r2SCAN meta-GGA run on LaPt in Cmcm finished: density of states within about 0.4 eV of the Fermi energy = 0.684 states/eV per atom
r2SCAN+D3(BJ)-ATM run on ordered HfS0.25Se1.5Te0.25 in P3m1, #156 finished: density of states within about 0.4 eV of the Fermi energy = 0.131 states/eV per atom
r2SCAN meta-GGA run on Ti4Nb3 in P2_1/m, #11, V(Nb)^× (site 1 of 3), 28-atom cell finished: density of states within about 0.4 eV of the Fermi energy = 1.387 states/eV per atom
r2SCAN meta-GGA run on U2CrN3 in Immm, #71, S(N) (next to 2 Cr), 6.67% S (remark: doubtful: the cells may be in different spin or electronic states, so their differences needn't come from the stated change) finished: density of states within about 0.4 eV of the Fermi energy = 0.814 states/eV per atom, spin polarization ratio near the Fermi energy = 49.63 %, total spin moment per cell = 19.48 μB, largest single-site spin moment (m_max) = 2.142 μB
r2SCAN+SOC run on W2TiSi2C5 in R3m finished: density of states within about 0.4 eV of the Fermi energy = 0.361 states/eV per atom
r2SCAN meta-GGA run on TaPt2 in Immm finished: density of states within about 0.4 eV of the Fermi energy = 0.495 states/eV per atom
HSEsol run on Sc5Ti3N8 in R-3m, #166, Ti(Sc)^× (site 3 of 3), 32-atom cell finished: density of states within about 0.4 eV of the Fermi energy = 0.217 states/eV per atom
DFT (PBEsol) run on Ti6PtNiSi8 in Pm, #6 finished: density of states within about 0.4 eV of the Fermi energy = 0.595 states/eV per atom
HSE12s+SOC run on Zr4AuAs in P4/mcc, #124 finished: density of states within about 0.4 eV of the Fermi energy = 0.642 states/eV per atom
r2SCAN+SOC run on ZrRhPdAu in Pmmm, #47, V(Pd)^×, 32-atom cell (remark: doubtful: the average over energy may be far from the value at the Fermi level itself, and can even change the other way) finished: density of states within about 0.4 eV of the Fermi energy = 0.359 states/eV per atom
HISS run on NbCo4Ni in F-43m, #216 finished: density of states within about 0.4 eV of the Fermi energy = 0.265 states/eV per atom, spin polarization ratio near the Fermi energy = 12.21 %, largest single-site spin moment (m_max) = 1.915 μB
DFT (PBEsol) run on Sc8C2N3 in C2/m, #12, B(C), 1 in 4 (remark: doubtful: the average over energy may be far from the value at the Fermi level itself, and can even change the other way) finished: density of states within about 0.4 eV of the Fermi energy = 0.640 states/eV per atom
DFT-LDA run on Si2CGe in Cm, #8 finished: density of states within about 0.4 eV of the Fermi energy = 0.165 states/eV per atom
SOGGA run on Y8C3NS4 in R-3m, #166, V(S)^× (site 1 of 2), 32-atom cell finished: density of states within about 0.4 eV of the Fermi energy = 0.237 states/eV per atom
HSE06 hybrid DFT run on WNi9Sn2 in P4/mmm, #123, Cd(Sn), 1 in 8 finished: density of states within about 0.4 eV of the Fermi energy = 0.511 states/eV per atom
DFT (PBEsol) run on HfZr2W3N6 in P3 finished: density of states within about 0.4 eV of the Fermi energy = 0.167 states/eV per atom, mixing enthalpy with respect to P-6 HfWN2 and P-6 ZrWN2 = -0.674 meV/atom
DFT (PBEsol) run on FeCo2NiSe6 in R3, #146, V(Se)^× (site 2 of 2), 30-atom cell finished: density of states within about 0.4 eV of the Fermi energy = 0.763 states/eV per atom, spin polarization ratio near the Fermi energy = -5.28 %, total spin moment per cell = 2.226 μB, largest single-site spin moment (m_max) = 1.315 μB
TM run on Ca3La2 in R-3m, #166 finished: density of states within about 0.4 eV of the Fermi energy = 1.367 states/eV per atom
r2SCAN meta-GGA run on Pd2AuSe3 in P-3m1, #164 finished: density of states within about 0.4 eV of the Fermi energy = 0.330 states/eV per atom
OFR2 run on Ti6TaAlC4 in P-6m2, #187 finished: density of states within about 0.4 eV of the Fermi energy = 0.473 states/eV per atom
DFT-LDA run on Sc4Sb3Se in Pmm2, #25, Te(Se), 1 in 4 finished: density of states within about 0.4 eV of the Fermi energy = 0.410 states/eV per atom
MS-B86bl run on L12 NbRh3 finished: density of states within about 0.4 eV of the Fermi energy = 0.539 states/eV per atom
r2SCAN meta-GGA run on CrPd5P in P4/mmm, #123 finished: density of states within about 0.4 eV of the Fermi energy = 0.625 states/eV per atom, spin polarization ratio near the Fermi energy = 65.41 %, largest single-site spin moment (m_max) = 3.620 μB
r2SCAN meta-GGA run on Ca2ScCuO6 in Fm-3m finished: density of states within about 0.4 eV of the Fermi energy = 0.378 states/eV per atom
HSE06 hybrid DFT run on Hf3Zr2C4N in R-3m, neutral Hf vacancy (site 1 of 2), 30-atom cell (remark: doubtful: the cell's symmetry or starting geometry may have kept it from a lower structure) finished: density of states within about 0.4 eV of the Fermi energy = 0.201 states/eV per atom
DFT-LDA run on rutile RuO2 finished: density of states within about 0.4 eV of the Fermi energy = 0.719 states/eV per atom
HSE06 hybrid DFT run on Ti6GaC in R-3, #148, P(C), 1 in 4 finished: density of states within about 0.4 eV of the Fermi energy = 0.609 states/eV per atom
DFT (PBEsol) run on BaPt4Pd8 in C2/m, #12, Pd(Pt)^×, 26-atom cell finished: density of states within about 0.4 eV of the Fermi energy = 1.209 states/eV per atom
GFN1-xTB (tight binding) run on NbMo3Se7Te in P1 finished: density of states within about 0.4 eV of the Fermi energy = 0.410 states/eV per atom
vdW-DF2 run on Nb3B4 in C2/m, #12, Ta(Nb) (7-fold site), 1 in 15 finished: density of states within about 0.4 eV of the Fermi energy = 0.307 states/eV per atom
DFT (PBEsol) run on Nb4SiC2 in Cmcm, #63, Sb(Si), 1 in 6 finished: density of states within about 0.4 eV of the Fermi energy = 0.431 states/eV per atom
r2SCAN+rVV10 run on TiNbWAl5 in P4/mmm, #123, Ta(W), 1 in 4 finished: density of states within about 0.4 eV of the Fermi energy = 0.467 states/eV per atom